First-principles data

| compound | symmetry | functional | result |
|---|---|---|---|
| Cr5B6 | Cmmm | r²SCAN | plasma frequency 2.52 eV; rms Fermi velocity 2.06 ×10⁵ m/s; resistivity times mean free path 17.2 ×10⁻¹⁶ Ω m²; lowest plasma frequency 2.17 eV; highest plasma frequency 2.93 eV; resistivity times mean free path along best axis 12.8 ×10⁻¹⁶ Ω m² |
| Pd2GaAl4 | R-3m | r²SCAN | states at the Fermi level 0.34 per eV per atom |
| rhombohedral Br8 K3 Li1 Rb4 | R-3m | r2SCAN+rVV10 | hole mass (in the ab plane) 3.3 m_e; hole mass (along c) 3.3 m_e |
| hexagonal Cr1 S4 V1 | P-6m2 | r2SCAN+rVV10 | electrons per atom (filled shells, Cr 3d) 5.0; band centre from the valence band top (filled shells, Cr 3d) -2.73 eV; electrons per atom (filled shells, V 3d) 3.8; band centre from the valence band top (filled shells, V 3d) -2.73 eV; electrons per atom (filled shells, S 3p) 4.4; band centre from the valence band top (filled shells, S 3p) -3.39 eV |
| Co2V2O5(SeO3)2 | P21/m | r2SCAN+U | hole mass (along b) 7.5 m_e |
| cubic Au1 Pd1 Ti1 Zn1 | F-43m | r²SCAN | states at the Fermi level per eV per atom of its element (Ti 3d) 1.87; states at the Fermi level per eV per atom of its element (Pd 4d) 0.33; states at the Fermi level per eV per atom of its element (Au 5d) 0.17; states at the Fermi level per eV per atom of its element (Zn 3d) 0.008 |
| monoclinic Nb5 Ti1 | C2/m | r²SCAN | colour CIELAB (L*) 78; colour CIELAB (a*) 2; colour CIELAB (b*) 0.00; colour CIELAB (C*) 2 |
| Sm3ONSe2 | C2/m | r²SCAN | hole mass (at 14° from a) 1.0 m_e; hole mass (along b) 1.3 m_e; hole mass (at 14° from the normal to the ab plane) 4.8 m_e |
| Sc2Zn2Sn | P4/mbm | r²SCAN | mean interband ε2 from 800 to 2500 nm 29 |
| monoclinic Ca1 La5 Se6 | C2/m | r2SCAN+rVV10 | plasma frequency 3.69 eV; rms Fermi velocity 5.46 ×10⁵ m/s; resistivity times mean free path 20.6 ×10⁻¹⁶ Ω m²; lowest plasma frequency 3.46 eV; highest plasma frequency 3.93 eV; resistivity times mean free path along best axis 18.7 ×10⁻¹⁶ Ω m² |
| Sr2LaSe3 | P-3m1 | r2SCAN+rVV10 | elastic constant (C11) 97.6 GPa; elastic constant (C12) 27.9 GPa; elastic constant (C13) 40.2 GPa; elastic constant (C33) 87.1 GPa; elastic constant (C44) 47.5 GPa; elastic constant (C14) 18.5 GPa |
| hexagonal Ca1 Hg1 Sn1 | P63mc | r²SCAN | interband ε2 (3 eV) 14; interband ε2 (5 eV) 4.7 |
| orthorhombic Ca1 Ge2 Pd1 | Immm | r²SCAN | energy of formation -0.65 eV/atom |
| BaPu(BO3)2 | R-3 | r²SCAN | electron density of states mass 3.6 m_e; effective density of conduction states at 300 K 1.7e+20 per cm³; distance to the next conduction band of its spin 0.32 eV; distance to the conduction bottom of the other spin 1.28 eV; hole mass 8.5 m_e; hole density of states mass 6.8 m_e |
| trigonal Hf3 Mo1 V8 | P3m1 | r²SCAN | states at Fermi level with spin-orbit coupling 1.41 per eV per atom |
| trigonal Cl6 Hg1 Li1 U1 | P312 | r2SCAN+rVV10 shifted to the HSE06 gap | computed onset above band gap 0.00 eV; onset of direct absorption at 10 per μm 1.65 eV; direct absorption at 589 nm 0.17 per μm; efficiency of an ideal solar cell 0.5 μm thick by direct absorption 20.3 % |
| orthorhombic C1 Sc4 Se2 | Cmmm | r²SCAN | wavelength (dip in reflectance) 500 nm; reflectance (dip in reflectance) 26 % |
| Ag3Se2 | C2/m | r²SCAN | nearest neighbours (Ag–Se) 2.65 Å |
| rhombohedral Co8 Hf2 Nb1 Sc1 | R3m | r²SCAN | sizes of spin moments (with spin-orbit coupling, Sc) 0.29 μB; sizes of spin moments (with spin-orbit coupling, Hf) 0.27 μB; sizes of spin moments (with spin-orbit coupling, Nb) 0.28 μB; sizes of spin moments (with spin-orbit coupling, Co) 1.39 μB; net spin moment (with spin-orbit coupling) 8.58 μB per formula unit |
| monoclinic Mn9 Nb2 Y1 | C2/m | r²SCAN | electrons per atom (filled shells, Y 4d) 2.5; band centre from the Fermi level (filled shells, Y 4d) -2.02 eV; electrons per atom (filled shells, Nb 4d) 4.4; band centre from the Fermi level (filled shells, Nb 4d) -1.86 eV; electrons per atom (filled shells, Mn 3d) 5.6; band centre from the Fermi level (filled shells, Mn 3d) -3.01 eV |
| tetragonal Ir1 La2 Rh3 Sb4 | P-4m2 | r²SCAN | energy of formation -0.89 eV/atom |
| tetragonal In2 Rh2 Zn1 | P4/mbm | r²SCAN | bulk modulus 141 GPa |
| hexagonal La1 Zn2 | P6/mmm | r²SCAN | site moments (La) 0.12 μB |
| tetragonal Ca1 La2 N1 Zn1 | P4/mmm | r2SCAN+rVV10 | field gradient Vzz (Ca) -7.86 ×10²¹ V/m²; field gradient's asymmetry (Ca) 0.00; quadrupole coupling size (Ca) 7.75 MHz; highest NQR line (Ca) 1.66 MHz; field gradient Vzz (La) -30.5 ×10²¹ V/m²; field gradient's asymmetry (La) 0.25 |